With DFT-r2SCAN, we obtain for LiPt7 (No. 225) a formation energy of -0.27 eV per atom.

Calculations on InO4W (No. 13) with DFT-r2SCAN yield a formation energy of -2.01 eV per atom.

Calculations on Sc4MgIn3 (I4/mmm) (no spin) with r2SCAN+rVV10 yield a formation energy of -0.45 eV per atom.

With DFT-r2SCAN, we obtain for Ge2SSc3 (No. 71) a formation energy of -1.25 eV per atom.

With DFT-r2SCAN, we obtain for Al4CoFe (No. 123) a formation energy of -0.33 eV per atom.

Calculations on Cl4Na2Sr (No. 36) with DFT-r2SCAN yield a formation energy of -2.40 eV per atom.

Calculations on tetragonal BiIO with rev-vdW-DF2 yield a formation energy of -1.05 eV per atom.

With DFT-r2SCAN, we obtain for Cu4MnS4 (I-42m) a formation energy of -0.45 eV per atom.

With DFT-r2SCAN, we obtain for NbMnPd6 (P4/mmm) a formation energy of -0.45 eV per atom.

With r2SCAN+rVV10, we obtain for Br6Cs2HgIn (No. 225) a formation energy of -1.33 eV per atom.

With r2SCAN+rVV10, we obtain for Br5Cs2In (No. 107) a formation energy of -1.56 eV per atom.

With DFT-r2SCAN, we obtain for NbSi (No. 62) a formation energy of -0.59 eV per atom.

Calculations on Co3FeGe (No. 198) with DFT-r2SCAN yield a formation energy of 0.08 eV per atom.

Calculations on CrP2O7 (P-1) with r2SCAN+U yield a formation energy of -2.29 eV per atom.

Calculations on CuGa4Pt (No. 123) with DFT-r2SCAN yield a formation energy of -0.37 eV per atom.

With DFT-r2SCAN, we obtain for Cu7Pd6 (No. 194) a formation energy of -0.09 eV per atom.